With PBEsol, we obtain for HgScAu (P-62m) an atomic volume of 20 Å3/atom.

With r²SCAN, we obtain for monoclinic RhVTi (P2/c, #13) ((001) biaxial strain, ε = +1.5%) a first-shell V bond distance (max.) of 3.339 Å and a (001) out-of-plane strain of -1.489 %.

With HSE06, we obtain for monoclinic SnZnAg$_{2}$S$_{4}$ (C2, #5) a theoretical VBM–CBM gap of 1.6 eV.

With r2SCAN+rVV10, we obtain for trigonal TaZrTiSe$_{6}$ (P3m1, #156) (+3% biaxial strain in (0001), no Poisson relaxation) a ⟨d$_{NN}$⟩ of 2.637 Å, a d$_{min}$(Ta–first shell) of 2.639 Å and a first-shell Ta bond distance (max.) of 2.640 Å.

Calculations on tetragonal Co$_{4}$WAl$_{5}$ (P4/mmm, #123) with r2SCAN+rVV10 yield a heat of formation of -0.4 eV atom⁻¹.

Calculations on orthorhombic PtNiNb$_{5}$Ti (Pmm2, #25) (+1.5% biaxial strain in (100), no Poisson relaxation) with r2SCAN+SOC yield a DOS near E$_{F}$ (about ±0.2 eV) of 0.794 states/eV per atom.

Measurements on MnTe2 (cubic, Pa-3) find a formation enthalpy of -123.4 kJ/mol (298 K). With rev-vdW-DF2, we obtain for cubic MnTe$_{2}$ (Fd$\bar{3}$m, #227) a heat of formation of -0.2 eV atom⁻¹.

With PBEsol, we obtain for Fe5Co3Ni6 (Cm) a total magnetic moment per atom of 1.5 Bohr magnetons per atom.

With HSE06, we obtain for orthorhombic Zn$_{2}$OCl$_{2}$ (Fddd, #70) (+1.5% uniaxial deformation along [001], cell otherwise fixed) an electron band mass of 0.32 m0.

Calculations on tetragonal AlCs$_{2}$H$_{5}$ (P4/mmm, #123) with RPA@r2SCAN yield a heat of formation of -0.3 eV atom⁻¹.

With SevenNet-0 (machine-learned potential), we obtain for HfFe6Ir (P4/mmm) (remark: doubtful: it relaxed to a cell whose proportions differ from the given one's by over 8%) a heat of formation of -0.1 eV atom⁻¹.

Calculations on monoclinic Rb$_{2}$Si$_{2}$Se$_{5}$ (C2/c, #15) ((001) biaxial strain, ε = -1.2%) with HSE06 yield a theoretical lowest direct bandgap of 3.517 eV.